Crystal, Case, Theory, Remark, Result
"V_O defect in amorphous In-W oxide, In/W = 5/1", "averaged over 7 sites with 3 In neighbours around the O site, EF at the CBM, relative to ½O₂", DFT-HSE06, "a learned potential made the glass; not checked against measurements; single trapped electrons weren't searched, and may be lower in hybrids; at some sites another trap is over 1 eV lower", formation energy (charge 0) 2.91 eV
SiH₃SiHSiH₃ on NbSi₂(10-12) with Si termination and an F precoverage of 16.3 per nm², lateral cell area: 1.53 nm², optB88-vdW//rev-vdW-DF2, the same calculation in rev-vdW-DF2 missed its lab check on clean surfaces; the surface itself rearranges; the layer rearranges into a lower form than its reference; the layer has a lower arrangement that the search missed; may include a further rebuilding of the surface, formation energy (against SiH4(g) and H2(g)) -0.57 eV
SiH3SiH2 adsorbed on Ru(0001) precovered with 3.1 Me-amd per nm², "1.59 nm² cell, Me-amd: N,N'-dimethylacetamidinate", optB88-vdW//rev-vdW-DF2, the same calculation in rev-vdW-DF2 missed its lab check on clean surfaces; an adsorbate has partly split, formation energy (against SiH4(g) and H2(g)) -2.69 eV
O vacancy near the interface of SiO2 on Si3N4 (model 2), "layer: amorphous SiO₂, distance from interface 1: 4.2 Å, bonded atoms: 2 Si, Fermi level: VBM of a-Si₃N₄, reference: O₂ molecules", HISS, one site in one model; not checked against measurements, formation energy (charge +2) 6.03 eV; formation energy (charge +1) 7.65 eV; formation energy (charge 0) 5.82 eV
"SiHCl₂ on NiSi(111) (Ni/Si termination) precovered by N,N′-dimethylacetamidinate at 1.9 per nm²", "1.54 nm² cell, Me-amd: N,N'-dimethylacetamidinate", RPBE//rev-vdW-DF2, "the same calculation in rev-vdW-DF2 missed its lab check on clean surfaces; the layer rearranges into a higher form than its reference, and a lower one may exist; the search may have missed a lower arrangement of the layer", "formation energy (against HCl(g), SiH4(g) and H2(g)) -2.24 eV"
CHCCCHCCO adsorbate on Ir(100), -, RPBE//rev-vdW-DF2, the same calculation in rev-vdW-DF2 missed its lab check, "formation energy (against CH4(g), H2O(g) and H2(g)) 8.51 eV"
O interstitial near the Al₂O₃/Al₀.₂₅Ga₀.₇₅N(0001) interface, "0.5 Å into the Al0.25Ga0.75N from interface 1, the Ga face, (0001), of Al0.25Ga0.75N against Al2O3, bonded to 1 Al + 3 Ga at charge +2, bonded to 1 Al + 2 Ga at charge -2, Fermi level at the VBM of Al0.25Ga0.75N, against O2 molecules", HISS, one site in one model; includes a wider rearrangement of the stack; the defect moves or rebonds away from this site; its depth differs with its charge; not checked against measurements, formation energy (charge -2) 8.03 eV
Hf(cyclo[CCHCHCHCH])Cp(NH)Cl adsorbed on Hf/N-terminated HfN(100), -, RPBE//rev-vdW-DF2, the same calculation in rev-vdW-DF2 missed its lab check, "formation energy (against Hf(s), CH4(g), HCl(g), NH3(g) and H2(g)) 8.20 eV"
O interstitial at SiO₂/4H-SiC interfaces on the two polar faces, "2.2 Å into the 4H-SiC from interface 2, the C face, (000-1), of 4H-SiC against SiO2, bonded to 3 Si at charge +2, bonded to 1 C + 2 Si at charge -2, Fermi level at the VBM of 4H-SiC, against O2 molecules", DFT-r2SCAN, one site in one model; includes a wider rearrangement of the stack; involves a charge that breaks a bond of the interface's own; the defect moves or rebonds away from this site; its depth differs with its charge; not checked against measurements, formation energy (charge +1) -1.73 eV
OH adsorbed on Si-terminated PtSi(011) (axes b < a < c) precovered with 15.8 Si per nm², 1.58 nm² cell, rev-vdW-DF2, this method missed its lab check on clean surfaces; the surface itself rearranges; the layer rearranges into a lower form than its reference; the search may have missed a lower arrangement of the layer, formation energy (against H2O(g) and H2(g)) -1.32 eV; change in adsorption energy from the clean surface (positive if weaker) 0.15 eV
O vacancy near the interface of HfO2/SiO2 on Si(001) (model 2), "1.1 Å into the amorphous HfO2 from interface 3, the second interface of SiO2 with HfO2, at a site bonded to 2 Hf + 1 Si, Fermi level at the VBM of Si, against O2 molecules", DFT-HSE06, one site in one model; not checked against measurements, formation energy (charge +1) 5.84 eV; formation energy (charge 0) 5.53 eV
Rh(100) with adsorbed cyclo-C(CH₃)CH₂CH₂CHCH, -, r2SCAN+rVV10//rev-vdW-DF2, the same calculation in rev-vdW-DF2 missed its lab check, formation energy (against CH4(g) and H2(g)) 4.14 eV